First-principles data

Compound & System & Theory & Thermochemical onset at 0 K [eV] \\
\hline
gas-phase dissociative ionization e⁻ + AcOMe → OAc + CH3⁺ + 2 e⁻ & parent molecule: methyl acetate & CCSD(T)//ωB97X-D3(BJ) & 13.53 \\